Within RPBE, bcc Mo asymmetric Σ75 (3 4̄ 0)/(2 1̄1 10) GB, 52.2° misorientation, with interstitial S (site no. 3 of 93 in order of increasing energy from a machine-learning potential, 0.67 solutes per nm²) (remark: not checked against measurements) is found to have a segregation energy from its most stable site in bulk Mo (negative if bound) of -2.58 eV.